Simulation summary

Calculations on an O atom (bonded to 1 In, 1 Ga and 2 Zn; 3.94 Å from the defect) at an O vacancy holding one H (charge -1; as H on metal; the missing O was bonded to 1 In, 2 Ga and 1 Zn; nearest metals Ga at 2.0 Å, Zn at 2.0 Å, Ga at 2.2 Å, In at 2.4 Å and Zn at 3.3 Å) in amorphous InGaZnO4 (a-InGaZnO4) with r2SCAN meta-GGA (remark: such values missed their lab check; a learned potential made the glass; it may ionize in a larger cell; metals trap two of the electrons, and in HSE06 such forms are almost never as stable as charge +1) yield a ¹⁷O QCC (C_Q) of -1.91 MHz and a quadrupolar asymmetry of 0.77. Calculations on the W cluster of 6 atoms on the hydroxylated α-Al2O3(0001) surface, with 15.3 bridging OH per nm² (lowest heaped or upright form) with r2SCAN+rVV10 yield a smallest W-W separation within the cluster of 2.35 Å, a closest contact with a surface O atom of 2.24 Å, an overall charge state of the cluster from Bader charge analysis of 0.22 e, a sum of the Hirshfeld spin moments of the cluster atoms of 1.7 μB and an E_adh, frozen free-cluster reference (positive = bound) of 3.69 eV. Calculations on CCHCHCHC* dissociation into CHCHCHC* and C* on Ru(10-11) with r2SCAN+rVV10//rev-vdW-DF2 (remark: not checked against measurements) yield a ΔrE for separately adsorbed species of -0.58 eV. Calculations on a Br-on-O substitution (Br_O) in monoclinic HfO2 (in its lowest form at each charge) with r2SCAN meta-GGA (remark: not checked against measurements) yield an Ω_rel for q = +1 with EF at the valence-band maximum of 5.9 Å3, an Ω_rel for q = +1 with EF at the conduction-band minimum of 6.8 Å3, a formation energy shift per percent of tensile biaxial (001) strain, q = +1, at EF = EV of -297 meV/% and a strain coefficient of the formation energy for uniaxial stress along [100], tension positive, charge state q = +1, EF = VBM of 4 meV/%. Calculations on Zn on a lattice site adjacent to Sb on a lattice site (Zn_Si–Sb_Si) in diamond cubic Si (space group Fd-3m, #227) (charge 0, spin 1/2, about Cs symmetry, nucleus: Zn with 3 Si at 2.32 to 2.40 Å and 1 Sb at 2.57 Å, part of the defect, 2.39 Å from the atom with the most spin) with r2SCAN on HSE06 geometries (remark: probably depends on the cell's size) yield a CQ(⁶⁷Zn) of -25.1 MHz and a ∫(ρ↑ − ρ↓) dV over the atom's Voronoi cell of 0.101 electrons. With harmonic transition-state theory on RPBE//rev-vdW-DF2, we obtain for the reaction TiF4* + SiCl3* → TiF3* + SiCl3F* on Si-terminated C49-TiSi2(021) (axes a < c < b) (remark: the saddle is only one stage's, and another may be higher; DFT didn't follow the whole path) a common logarithm of the rate constant of the forward reaction in s⁻¹ per site, at 200 °C and unit coverages of -0.8, a common logarithm of the rate constant of the forward reaction in s⁻¹ per site, at 300 °C and unit coverages of 1.3 and a common logarithm of the rate constant of the forward reaction in s⁻¹ per site, at 400 °C and unit coverages of 2.8. With HSE06 on r2SCAN geometries, we obtain for an O atom (bonded to 1 In and 3 Zn at 1.96 to 2.11 Å) in amorphous In-Zn mixed oxide with a molar In-to-Zn ratio of 1:2 (defect-free, quenched sample 1) (remark: such values missed their lab check; a learned potential made the glass) a ¹⁷O QCC (C_Q) of -1.90 MHz. Calculations on the gas-phase protolysis Si(CH3)3(N(CH3)2) + N2H4 → Si(CH3)3(NHNH2) + HN(CH3)2 with ωB97X-D3(BJ) yield a molar activation entropy from infinitely separated reactants along the singlet reaction path at 1 bar and 298 K of -188.5 J/(mol K) and a vibrational zero-point component of Δ‡H on the singlet PES referenced to the separated reactants of -0.9 kJ/mol. Calculations on Mo(OH)F4 adsorbed on Mo(110) with RPBE//rev-vdW-DF2 (remark: the same calculation in rev-vdW-DF2 missed its lab check) yield a ΔEf [Mo(s), HF(g), H2O(g), H2(g) reference] of -3.20 eV. With RPBE//rev-vdW-DF2, we obtain for the conversion of adsorbed IrF6 and adsorbed boron into adsorbed IrF5 and adsorbed BF on Ir(211) (remark: this method puts whole depositions too far uphill) a ΔrE for separately adsorbed species of -2.08 eV. With DD-r2SCAN, we obtain for an Au-on-Si substitution (Au_Si) in beta-Si3N4 (space group P63/m, #176) (net spin 0 μB at charge -1 and 1 μB at charge -2, in a metastable form at charge -2) (remark: the spin is unsure; a lower electronic state was found; such barriers missed their lab check, and real ones can be far lower) a classical barrier for hole capture at charge state -2 (configuration-coordinate diagram) of 2.50 eV and an Eb (Marcus), hole capture, q = -2 of 1.11 eV. Calculations on cyclo[CH(SiH)CHCHCHCH]/MoSi2(10-11) (hexagonal, Si termination) with rev-vdW-DF2 yield a closest Si(ads)–Mo(surf) contact of 2.65 Å, a shortest bond between an Si atom of the adsorbate and an Si atom of the surface of 2.71 Å, a closest C(ads)–Si(surf) contact of 1.93 Å, a d(Si–H) in the adsorbate of 1.52 Å, a d(Si–C) in the adsorbate of 1.95 Å and a maximum C–C bond distance in the adsorbate of 1.56 Å. Calculations on a single Ir adatom on Cu(110) under 1.5% of biaxial compression with r2SCAN+rVV10 (remark: the adatom is metastable, as it's lower once it enters or rearranges the surface) yield a nearest-neighbour distance to Cu at the preferred adsorption site of 2.43 Å, a perpendicular height over the clean surface's highest atom, in the most favorable site of 1.17 Å, a Bader charge in the most favourable adsorption site of -0.55 e and an adatom spin moment magnitude (Hirshfeld) at the preferred adsorption site of 0.00 μB. Calculations on Sc-doped m-HfO2 (P21/c), 6.25 cat% Sc, with 1.56% compensating O vacancies (clamped to the polar phase's (111) plane at -3% biaxial strain, in its own lowest orientation, one quasi-random Hf30Sc2O63 cell) with r2SCAN meta-GGA (remark: not checked against measurements; the monoclinic phase is strongly distorted) yield a theoretical band gap (counting any defect levels) of 4.3 eV. With r2SCAN + transition-state theory with a kT/h prefactor, we obtain for a Si dangling bond (backed by three Si, a model of the Pb1 centre) near the interface of Si(001)/Si4O5N2 interface (1.0 Å into the Si from interface 2, total charge 0, reaction: Si-H + H2O → Si-OH + H2) (remark: one path at one site in one model; the bonds that change differ from those named; not checked against measurements) a common logarithm of the forward rate coefficient in s⁻¹, with zero-point correction, at 125 °C of -11.7 and a common logarithm of the forward rate coefficient in s⁻¹, with zero-point correction, at 400 °C of -1.4. With HSE06 on r2SCAN geometries, we obtain for a Ga atom (bonded to 5 O; 2.60 Å from the defect) at interstitial H (charge +1; as a hydroxyl; nearest metals Zn at 2.4 Å, Zn at 2.4 Å, Zn at 2.5 Å, Ga at 2.6 Å and Ga at 2.7 Å) in amorphous Ga-Zn mixed oxide with a molar Ga-to-Zn ratio of 1:1 (remark: such values missed their lab check; a learned potential made the glass; includes a lasting rearrangement of the glass) a ⁷¹Ga quadrupole coupling constant (C_Q) of -17.4 MHz. With rev-vdW-DF2//r2SCAN+rVV10, we obtain for Mo(CO)6 adsorbed on a full inhibitor layer of methanesulfonic acid (bound by MeSO3H + OH* → CH3SO3* + H2O; 3.4 per nm²) on amorphous SiO2 with 4.1 OH per nm² (1.45 nm² cell) (remark: not checked against measurements; one patch of a glass that a learned potential made; the slab has a lower form) an adsorption energy for molecular (undissociated) adsorption, negative if favorable of -0.49 eV. With ωB97X-D3(BJ), we obtain for the gas-phase reaction Al(CH3CH(CH3)O)(CH3)2 + Si(OCH3)(OSiH3)3 → Al(CH3O)(CH3)2 + Si(OSiH3)3(OCH(CH3)2) (second reactant: a molecular model of a methoxy group; surface modeled: silica) (remark: the pair has a much lower bound form, so the molecule may stay on the site instead) a S(products) − S(reactants) at 298 K and 1 bar of -22.1 J/(mol K) and a zero-point energy correction to the reaction enthalpy of 0.7 kJ/mol. Calculations on beta1-NiZn (space group P4/mmm) with RPBE + Boltzmann transport (remark: the same calculation in r2SCAN missed its lab check) yield an a-axis phonon-limited resistivity at 295 K of 5.72 micro-ohm cm, an electrical resistivity due to phonon scattering at 295 K, current along c of 2.76 micro-ohm cm and an orientationally averaged phonon-limited resistivity at 295 K of 4.21 micro-ohm cm. With r2SCAN meta-GGA, we obtain for an O atom (bonded to 3 In and 1 Ga; 3.92 Å from the defect) at interstitial H (charge +1; as a hydroxyl; nearest metals Zn at 2.4 Å, Zn at 2.4 Å, In at 2.7 Å, In at 3.4 Å and Ga at 3.5 Å) in amorphous In-Ga-Zn-O (In:Ga:Zn = 2:2:1) (remark: such values missed their lab check; a learned potential made the glass) a ¹⁷O QCC (C_Q) of 2.13 MHz and a quadrupolar asymmetry of 0.47. Calculations on CO on the fluorinated rutile TiO2(110) surface carrying 5.2 terminal and 5.2 bridging F atoms per nm² (coverage 0.87 per nm², intact) with r2SCAN+rVV10 (remark: the surface is metastable, as it has a lower form) yield a shortest non-bonded adsorbate C to surface F distance of 2.99 Å and a largest Δd(C-O) on adsorption of -0.001 Å. Calculations on Ge in place of one Co atom 2.1 Å below the Al/Co-terminated CoAl(110) surface with rev-vdW-DF2 (remark: metastable, as a structure with a displaced host atom lies over 1 eV lower) yield a Ge height above the topmost atoms of the clean surface of -1.70 Å, an off-site relaxation distance of germanium of 0.44 Å, a Ge–Co NN distance of 2.45 Å, a Ge–Al NN distance of 2.57 Å, an AIM atomic charge q_Ge of -0.90 e and a maximum host-atom displacement Δr_max of 0.48 Å. Calculations on the aqueous cleavage of the Si-Si bond of Si(SiH3)(OH)2-SiH3 (a cluster model of silicon) by HF with H3O⁺ (3 further explicit waters, etchant at 1 mol/L, its parts already together, associative path) with r2SCAN-D4/SMD//B3LYP-D4 (remark: this method missed its lab check; the change with temperature is unreliable) yield a log10 of the Eyring rate constant per bond (s⁻¹) at 80 °C and 1 M preassociated etchant of -2.3. Calculations on a Zn-on-Sn substitution (Zn_Sn) in rutile SnO2 (charge -2, atom: O with 2 Sn at 1.99 to 2.01 Å and 1 Zn at 2.11 Å, 2.1 Å from the defect) with r2SCAN ΔSCF (remark: such values missed their lab check) yield an O 1s core-level shift relative to the perfect crystal of -1.52 eV, an initial-state contribution to the O 1s core-level shift relative to the perfect crystal of -1.53 eV and a final-state term of the O 1s CLS (referenced to the defect-free bulk) of 0.01 eV.